compound & symmetry & system & functional & remark & specific surface energy [J/m2] \\
\hline
ZrAg4 & Immm & (001) surface, 21.8 Å film & vdW-DF-cx & doubtful: it includes the strain energy of another functional's geometry & 1.30 \\